Simulation summary

According to r²SCAN on HSE06 geometries, an Y dopant on a Zr site adjacent to an Y dopant on a Zr site in monoclinic zirconia (charge -1, spin 1/2, about C1 symmetry, nucleus: O with 2 Zr at 2.00 to 2.14 Å and 1 Y at 2.18 Å, 2.87 Å from the atom with the most spin) (remark: this charge is never the stable one) has a ¹⁷O NQCC of -1.31 MHz and a ∫(ρ↑ − ρ↓) dV over the atom's Voronoi cell of 0.049 electrons.